hexagonal MoTe2, carbon-on-molybdenum substitution (CMo) | r2SCAN+rVV10 (remark: this charge state isn't settled) | shortest C–Mo separation, defect charge +1 1.96 angstrom | magnitude of the C displacement from its lattice site for defect charge +1 2.73 angstrom | shortest C–Mo separation, defect charge 0 1.96 angstrom | magnitude of the C displacement from its lattice site for defect charge 0 2.69 angstrom | shortest C–Mo separation, defect charge -1 1.96 angstrom | magnitude of the C displacement from its lattice site for defect charge -1 2.65 angstrom
H_i point defect near the interface of a-Al2O3 on a-InGaZnO4, 2.1 Å into the amorphous InGaZnO4 from interface 1, bonded to 1 O at charge +1, bonded to 1 Zn at charge -1, Fermi level at the VBM of amorphous InGaZnO4, against H2 molecules | r²SCAN (remark: one site in one model; not checked against measurements) | formation energy of the defect with charge q = +1 -2.78 eV | formation energy of the defect with charge q = 0 2.21 eV | formation energy of the defect with charge q = -1 3.14 eV
aqueous equilibrium [MoO2(OH)2(H2O)] + Cl⁻ + H⁺ ⇌ [MoO2Cl(OH)(H2O)2] | r2SCAN-D4/SMD//B3LYP-D4 with no outer waters and a literature proton hydration energy (remark: not checked against measurements, and ωB97M-V/SMD's mean absolute error on binding constants is 8.1 log units) | log K at 25 °C 4.8
atomic C adsorbed on Si-terminated RhSi(011) (MnP structure type, axes b < a < c), 1.58 nm² cell | optB88-vdW//rev-vdW-DF2 (remark: not checked against measurements; the surface itself rearranges; at best metastable in rev-vdW-DF2) | E_f per adsorbate at 10.7 nm⁻² (average, referenced to CH4(g) and H2(g)) 2.96 eV
low-density amorphous InGaZnO4 (5.53 g/cm³), O atom (bonded to 2 In, 1 Ga and 1 Zn; 3.25 Å from the defect) at an O vacancy holding two H (charge 0; as two H on metals; the missing O was bonded to 1 In, 1 Ga and 1 Zn; nearest metals Zn at 2.6 Å, In at 2.6 Å, Ga at 2.7 Å, Zn at 2.9 Å and Zn at 3.2 Å) | LAK on r2SCAN geometries (remark: such values missed their lab check; a learned potential made the glass) | oxygen-17 quadrupolar coupling C_Q -2.69 MHz
Mo(110)/IrAl(110) interface (bcc Mo, CsCl-type IrAl), listed from the bottom up, matched at 4:2 surface cells, strained by up to 2.6%, close-packed rows parallel | LAK + Landauer transport (remark: the same calculation in r2SCAN missed its lab check on sharp joins of pure metals; an idealized interface) | resistance-area product 9.79 fΩ m² | average probability that an electron coming from the lower Mo is reflected 93.0 % | average reflection probability of electrons arriving from the overlying IrAl 69.5 % | Landauer–Büttiker conductance per unit area 0.08298 ×10¹⁵ S/m²
W in Im-3m, no. 229, chlorine diffusing interstitially | PBEsol + harmonic transition-state theory on rescaled r2SCAN geometries and vibrations (remark: not checked against measurements; most of the impurity would be trapped at vacancies, so a measured diffusivity would be lower) | log₁₀[D(100 °C)/(m² s⁻¹)] -9.3 | log₁₀[D(400 °C)/(m² s⁻¹)] -8.3 | log₁₀[D(800 °C)/(m² s⁻¹)] -7.9 | diffusion E_a (local Arrhenius slope, 400 °C) 0.17 eV | log₁₀ of the diffusivity prefactor in m²/s at 400 °C -7.1
amorphous In2O3 (a-In2O3), O atom (bonded to 4 In at 2.11 to 2.36 Å), defect-free, quenched sample 3 | r2SCAN with semicore states (remark: such values missed their lab check; a learned potential made the glass) | oxygen-17 quadrupolar coupling C_Q -2.04 MHz
gas-phase dissociative ionization e⁻ + BH(NEt2) → BH + NEt2⁺ (rearranged) + 2 e⁻ | r2SCAN-D4//ωB97X-D3(BJ) (remark: not checked against measurements) | thermochemical threshold at 0 K 10.14 eV
4H-SiC, vacancy on the carbon sublattice neighboring a silicon antisite on the carbon site (VC–SiC), 4H polytype, charge +2, on the C site with 4 Si at 1.89 Å | r²SCAN (remark: such values missed their lab check; the frozen core may make Si's shifts 10 to 20% too large) | initial-state shift in Si 2p core-electron binding energy (ΔCEBE) from its perfect-crystal value, for a single atom 1.3 Å from the defect center 0.74 eV | initial-state shift in Si 2p core-electron binding energy (ΔCEBE) from its perfect-crystal value, for a single atom 1.5 Å from the defect center -1.65 eV | initial-state shift in Si 2p core-electron binding energy (ΔCEBE) from its perfect-crystal value, for a single atom 2.6 Å from the defect center 1.47 eV | initial-state ΔBE(Si 2p) w.r.t. perfect crystal (one atom at r = 2.7 Å from defect center, 3rd highest value of 3 site types at this r) 0.13 eV | initial-state Si 2p core-level shift (ΔBE) from pristine bulk for one atom in the shell 2.7 Å from the defect center, ranked 2nd of the shell's 3 site classes by decreasing value 0.19 eV | silicon 2p initial-state core-level shift (CLS) in binding energy with respect to the pristine crystal, for the one atom with the highest value among 3 inequivalent types 2.7 Å from the center of the defect 1.61 eV
reaction Be(OH)(g) + e⁻ → Be⁺(g) + OH⁻(g) + e⁻ | r2SCAN-D4//ωB97X-D3(BJ) (remark: not checked against measurements) | thermochemical threshold at 0 K 12.00 eV
non-crystalline SiO2, one NO molecule, at one cell's bottleneck, in a ring of 8 Si and 8 O atoms, centred 2.04 Å from the nearest atom of the undisturbed glass, closest contact N to O 2.47 Å | r2SCAN+rVV10 (remark: a learned potential made the glass; the search can miss sites where the gas takes an electron or reacts) | length of the jump through the saddle point 6.2 angstrom | largest net atomic displacement in the glass network on barrier crossing 0.2 angstrom
bare Ru(0001) surface, reaction [C5H7O2]* + Ru(tmm)(CO)3 → [C5H7O2]Ru(tmm)(CO)2* + CO (Ru(tmm)(CO)3 = tricarbonyl(trimethylenemethane)ruthenium) at a full inhibitor layer of acetylacetone (enol) (bound by Hacac → C5H7O2* + ½ H2; 2.5 per nm²), 1.57 nm² cell, gas at 10 Pa | transition-state theory on optB88-vdW//r2SCAN+rVV10 (remark: not checked against measurements; with estimated vibrations) | log10 k_fwd (k_fwd in s⁻¹, adsorbed reactant) at 250 °C -1.5
gas-phase oxidative addition Ir(EtCp)(CO) + H2 → IrH2(EtCp)(CO) | PW6B95-D3(BJ)//ωB97X-D3(BJ) (remark: the same calculation in ωB97M-V missed its lab check on transition metals' reaction enthalpies; strong spin-orbit coupling is left out) | ΔH_r(T = 298 K) -236.0 kJ/mol
the product complex of the gas-phase reaction Si(OCH3)3(CH2CH2CH3) + Si(OH)(OSiH3)3 → Si(OCH3)2(CH2CH2CH3)(OSi(OSiH3)3) + CH3OH, singlet; second reactant: a molecular model of a lone silanol; surface modeled: silica | r2SCAN-D4//ωB97X-D3(BJ) (remark: not checked against measurements) | enthalpy change from the free reactants at 298 K -69.0 kJ/mol
an isolated pair of neutral H and Se atoms, lowest electronic state found, classical scattering by the repulsive part of the potential, by centre-of-mass energy | scalar-relativistic PBE0 (remark: not checked against measurements) | transport cross-section σ_tr at E = 100 eV 0.909 Å² | transport cross-section σ_tr at E = 300 eV 0.394 Å² | transport cross-section σ_tr at E = 1000 eV 0.138 Å² | transport cross-section σ_tr at E = 3000 eV 0.0438 Å²
wurtzite ZnO alloyed with Sr at 16.7% of the cation sites, stress-free, one quasi-random Zn40Sr8O48 cell | HSE06 on r2SCAN+rVV10 geometries (remark: this method missed its lab check) | computed band gap (counting any defect levels) 2.85 eV
metal-ferroelectric-metal stack of (001)-oriented P4mm BaTiO3 and Al(001) electrodes at zero bias, 17 cation planes thick, ending in TiO2, fcc Al strained to fit the film, abrupt single-domain model | r2SCAN+rVV10 (remark: not checked against measurements) | out-of-plane strain ε_zz in the middle of the film (vs. bulk at the same in-plane lattice constants) -0.3 % | average out-of-plane polar cation–anion displacement in the bulk 0.14 angstrom
corundum (Al2O3), vacancy on the aluminum sublattice neighboring a carbon-on-aluminum substitution (VAl–CAl), charge +3, spin 5/2, about C1 symmetry, nucleus: Al with 6 O at 1.91 to 1.93 Å, part of the defect, 3.69 Å from the atom with the most spin | HSE06 (remark: the isotropic part lacks core polarization) | a_iso(²⁷Al) -0.30 MHz | axial hyperfine coupling constant b of ²⁷Al with A∥ = a + 2b 0.20 MHz
gaseous SeCl(NMe2)⁻, doublet, in loosely held pieces, anion of: chloro(dimethylamido)selenium | ωB97X-D3(BJ) | ZPE 2.263 eV
gaseous AsMe2(NCO), name: (isocyanato)dimethylarsine | ωB97M-V//ωB97X-D3(BJ) | energy change on structural relaxation of the cation after vertical ionization -0.55 eV
otherwise H-saturated Ge(110), reaction Cl* + H* → HCl(g) (recombinative desorption) at two bonded surface atoms (Ge-Cl and Ge-H), 1.36 nm² cell | transition-state theory on HSE06-D3(BJ)//r2SCAN+rVV10 (remark: r2SCAN+rVV10 missed its lab check on barriers; the products lie above the transition state) | decadic logarithm of the kinetic constant for passing over the barrier, k in s⁻¹, at 300 °C -4.1 | decadic logarithm of the kinetic constant for passing over the barrier, k in s⁻¹, at 400 °C -1.5 | decadic logarithm of the kinetic constant for passing over the barrier, k in s⁻¹, at 500 °C 0.4
PtSe2 bilayer with antiparallel layers shifting laterally from AbC AcB to AbC BaC stacking order, under a vertical pressure of 2 GPa, sites lettered from the bottom, anions in capitals | HSE06-D3(BJ) on r2SCAN+rVV10 geometries (remark: not checked against measurements) | change in electrostatic potential difference across the slab (vacuum above minus vacuum below) -242.1 mV | 2D switchable OOP polarization (half the absolute change in dipole moment per area) 1.072 pC/m
N2O on F- and NH-terminated β-Si3N4(0001) (6.0 and 6.0 per nm², respectively), coverage 0.67 per nm², intact | r2SCAN+rVV10 | Bader charge on the adsorbate (net, positive for electron loss) 0.00 e | adsorption-induced vacuum level shift -0.01 eV
amorphous In-Ga oxide (In:Ga = 1:1), O atom (bonded to 1 In and 2 Ga; 3.71 Å from the defect) at an O vacancy holding one H (charge +1; as H on metal; the missing O was bonded to 1 In and 3 Ga; nearest metals Ga at 1.8 Å, In at 2.0 Å, Ga at 2.5 Å, Ga at 2.7 Å and Ga at 3.0 Å) | r²SCAN (remark: such values missed their lab check; a learned potential made the glass) | oxygen-17 quadrupolar coupling C_Q 4.02 MHz | quadrupolar asymmetry 0.56
HfO2(-111) (monoclinic, clean surface), surface Hf atom (bonded to 6 O, and to F of the adsorbate; 0.8 Å below the adsorbate-free surface's top heavy atom) beside reacted ClF3 (split into ClF (on O) and 2 × F (on Hf)), coverage 0.76 per nm² | HSE06 ΔSCF on r2SCAN+rVV10 geometries (remark: its lab check passed, but had no case like this; other products may be lower; less sure for a transition metal in a compound) | Hf 4f7/2 BE shift from the substrate signal -0.03 eV
the gas-phase ion-pair formation e⁻ + Al(MeCp)Me → AlMe⁺ + MeCp⁻ + e⁻ | CCSD(T)//ωB97X-D3(BJ) (remark: not checked against measurements) | thermochemical threshold at 0 K 8.10 eV
reaction step RhCl(PF3)2* + Al(N(CH3)2)3* → Rh(PF3)2* + Al(N(CH3)2)3Cl* on RhAl(110) with both Al and Rh in the terminating layer | harmonic transition-state theory on rev-vdW-DF2 (remark: this method missed its lab check on barriers; the saddle is only one stage's, and another may be higher; a much lower path may exist; DFT didn't follow the whole path) | log10 of the site-normalized forward rate constant in s⁻¹ at unit coverages, 200 °C -11.8 | log10 of the site-normalized forward rate constant in s⁻¹ at unit coverages, 300 °C -7.8 | log10 of the site-normalized forward rate constant in s⁻¹ at unit coverages, 400 °C -4.9 | log10 of the reverse reaction rate per site in s⁻¹ at unit coverages and 300 °C -11.1
gaseous CBr3I, name: tribromoiodomethane | ωB97X-D3(BJ) | ZPE 0.199 eV | harmonic frequency of the softest vibrational mode 116 cm⁻¹ | maximum harmonic vibrational wavenumber 732 cm⁻¹
overall reaction Ni(PF3)4 (g) → Ni (s) + 4 PF3 (g) | r2SCAN+rVV10//rev-vdW-DF2 (remark: this method missed its lab check, putting depositions too far uphill) | E_elec(products) − E_elec(reactants) 2.65 eV | thermodynamic driving force as ΔG of reaction at 200 °C, each gas at 1 bar 0.14 eV | thermodynamic driving force as ΔG of reaction at 300 °C, each gas at 1 bar -0.33 eV | thermodynamic driving force as ΔG of reaction at 400 °C, each gas at 1 bar -0.79 eV
Si2CN4 in Aea2, no. 41, sulfur-on-nitrogen substitution (SN), on the 8b site with 1 C neighbours at a mean 1.21 Å | r2SCAN with HSE06 band edges (remark: this method missed its lab check on levels) | no-phonon line energy for electron trapping by the defect in charge state +1 3.14 eV | lattice relaxation energy for electron capture by the +1 charge state 1.41 eV | mean phonon energy ħω for electron capture at q = +1 102 meV | lower bound to the Huang-Rhys S factor for electron capture at a centre in charge state +1 13.8 | classical barrier for nonradiative electron capture in the +1 charge state 0.53 eV | spectral width of the emission at T = 300 K (e⁻ capture, initial q = +1) 0.91 eV
amorphous oxide with a metal composition of In:Ga:Zn = 3:2:1, O atom (neighbours In at 2.11 Å (which has 5 O), In at 2.11 Å (4 O), In at 2.16 Å (6 O); 2.92 Å from the defect) at an O vacancy (charge +1; the missing O was bonded to 2 In and 1 Ga; nearest metals In at 1.8 Å, In at 2.1 Å, Ga at 2.3 Å, In at 3.0 Å and Ga at 3.4 Å) | HSE06 on r2SCAN geometries (remark: a learned potential made the glass; it may ionize in a larger cell; this form is never the stable one in HSE06) | s-orbital spin population in the atom's PAW sphere 0.006 electrons | n_p↑ − n_p↓ within the atomic PAW sphere 0.066 electrons